CaFeVO5 in C2/c by r2SCAN meta-GGA -> lead of parallel spins over the best other order -231 meV per magnetic atom
monoclinic Sr₂ReO₅ in #12 by r2SCAN meta-GGA -> volume 13.4 Å³/atom